C7H5BrN2S (No. 2); r2SCAN+rVV10; mean atoms-in-molecules (AIM) charge on C 0.24 e; mean atoms-in-molecules (AIM) charge on H 0.13 e; mean atoms-in-molecules (AIM) charge on N -1.33 e; mean atoms-in-molecules (AIM) charge on S 0.37 e; mean atoms-in-molecules (AIM) charge on Br -0.05 e
AuSH (No. 39); r2SCAN+rVV10; mean atoms-in-molecules (AIM) charge on Au 0.13 e; mean atoms-in-molecules (AIM) charge on H 0.08 e; mean atoms-in-molecules (AIM) charge on S -0.21 e
La4Si2O7Se3 (I41/amd); r2SCAN meta-GGA; mean atoms-in-molecules (AIM) charge on La 2.07 e; mean atoms-in-molecules (AIM) charge on Si 3.31 e; mean atoms-in-molecules (AIM) charge on O -1.60 e; mean atoms-in-molecules (AIM) charge on Se -1.23 e
ThPo2I2 (No. 12); r2SCAN+rVV10; mean atoms-in-molecules (AIM) charge on Th 2.01 e; mean atoms-in-molecules (AIM) charge on Po -0.40 e; mean atoms-in-molecules (AIM) charge on I -0.60 e
YScCo2Ga (Imm2); r2SCAN meta-GGA; mean atoms-in-molecules (AIM) charge on Y 1.50 e; mean atoms-in-molecules (AIM) charge on Sc 1.48 e; mean atoms-in-molecules (AIM) charge on Co -1.14 e; mean atoms-in-molecules (AIM) charge on Ga -0.71 e
NiPdPtIn (F-43m); r2SCAN meta-GGA; mean atoms-in-molecules (AIM) charge on Ni 0.28 e; mean atoms-in-molecules (AIM) charge on Pd -0.34 e; mean atoms-in-molecules (AIM) charge on Pt -0.83 e; mean atoms-in-molecules (AIM) charge on In 0.89 e
C28H30N4O4 (No. 2); r2SCAN+rVV10; mean atoms-in-molecules (AIM) charge on C 0.26 e; mean atoms-in-molecules (AIM) charge on H 0.09 e; mean atoms-in-molecules (AIM) charge on O -1.19 e; mean atoms-in-molecules (AIM) charge on N -1.32 e
BaCdCl4 (P4/nbm); r2SCAN+rVV10; mean atoms-in-molecules (AIM) charge on Ba 1.63 e; mean atoms-in-molecules (AIM) charge on Cd 1.22 e; mean atoms-in-molecules (AIM) charge on Cl -0.71 e